First-principles data

Q: What does RPBE ΔSCF on r2SCAN+rVV10 geometries give for a surface Ir atom (bonded to 9 Ir, and to O of the adsorbate; 1.2 Å below the adsorbate-free surface's top heavy atom) beside intact adsorbed EtCOOH on Ir(111), with a quarter layer of O in fcc hollows (2×2) (coverage 0.98 per nm²) (remark: its lab check passed, but had no case like this; at best metastable, as a reacted form is lower)?
A: The core-level Ir 4f7/2 binding energy (from the Fermi level, calibrated to one measured line) is 60.54 eV and the core-level Ir 4f7/2 binding-energy shift (relative to the substrate's own line) is -0.27 eV.